First-principles data

Crystal  System  Method  Remark  0 K thermochemical limit for the reaction [eV]
gas-phase DEA pathway of Fe(CO)$_3$(NH$_3$) with Fe(CO)$_3$⁻ as the ionic fragment and NH$_3$ as the neutral fragment  -  ωB97M-V//ωB97X-D3(BJ)  not checked against measurements; a ground state's spin is unsure  -0.15
gas-phase dissociative ionization e⁻ + ZnEt(SMe) → Zn(SMe)⁺ + C2H5 + 2 e⁻  -  B2GP-PLYP-D3(BJ)//ωB97X-D3(BJ)  not checked against measurements  10.52
gas-phase dissociative electron attachment e⁻ + GeMe(NH2)2 → GeMe(NH2)⁻ + NH2  -  B2GP-PLYP-D3(BJ)//ωB97X-D3(BJ)  not checked against measurements  1.96
gas-phase Si(SH)$_2$⁺ production via e⁻ + Si(SH)$_3$ → Si(SH)$_2$⁺ + SH + 2e⁻  -  ωB97M-V//ωB97X-D3(BJ)  not checked against measurements  10.53
gas-phase dissociative ionization e⁻ + InMe2(OH2) → InMe2⁺ + H2O + 2 e⁻  -  B2GP-PLYP-D3(BJ)//ωB97X-D3(BJ)  not checked against measurements  6.06
gas-phase reaction e + FeO(OH) → Fe(OH) + O⁺ + 2e  -  B2GP-PLYP-D3(BJ)//ωB97X-D3(BJ)  not checked against measurements; a ground state's spin is unsure  18.10
gas-phase electron-impact dissociative ionization GeH$_2$(SiH$_3$) + e⁻ → GeH(SiH$_3$)⁺ (rearranged) + H + 2e⁻  -  PBE0-D3(BJ)//ωB97X-D3(BJ)  not checked against measurements  10.51
gas-phase dissociative electron attachment e⁻ + ZrCpF2 → ZrCpF⁻ + F  -  ωB97M-V//ωB97X-D3(BJ)  not checked against measurements; a ground state's spin is unsure  6.27
gas-phase dissociative electron attachment e⁻ + GeCl3(OEt) → GeCl3⁻ + OEt  -  r2SCAN-D4//ωB97X-D3(BJ)  not checked against measurements; a structure keeps a stray imaginary mode  -0.36
the gas-phase dissociative ionization e⁻ + MePO3H2 → CH3P(O)OH⁺ + OH + 2 e⁻  parent molecule: methylphosphonic acid  CCSD(T)//ωB97X-D3(BJ)  not checked against measurements  12.67
gas-phase dissociative ionization e⁻ + Mo(NtBu)2(OH)2 → Mo(NtBu)2(OH) + OH⁺ + 2 e⁻  -  r2SCAN-D4//ωB97X-D3(BJ)  not checked against measurements  17.41
gas-phase ion-pair formation e⁻ + AlH2(NEtMe2) → AlH(NEtMe2)⁺ + H⁻ + e⁻  -  CCSD(T)//ωB97X-D3(BJ)  not checked against measurements  7.92